monoclinic AuInTe4 (space group C2/m, no. 12) by PET-OMat-S (machine-learned potential) → energy of formation -0.13 eV/atom
tetragonal SrTi2Ir3 (space group P4/mmm, no. 123) by PBEsol → energy of formation -0.60 eV/atom
rhombohedral InGa3P3As (space group R3m, no. 160) by MACE-MPA-0 (machine-learned potential) → energy of formation -0.33 eV/atom
hexagonal RhAl3 (space group P63/mmc, no. 194) by r2SCAN → energy of formation -0.70 eV/atom
cubic Ba2SrSc (space group F-43m, no. 216) by HSE06 → energy of formation 0.33 eV/atom
CoPdP (space group P4/nmm) by mBEEF (remark: doubtful: it includes the strain energy of another functional's geometry) → energy of formation -0.55 eV/atom
SrTiPt2In (space group I-4m2) by rSCAN (remark: doubtful: it includes the strain energy of another functional's geometry) → energy of formation -0.77 eV/atom
orthorhombic HfAuIn (space group Cmcm, no. 63) by TM → energy of formation -0.32 eV/atom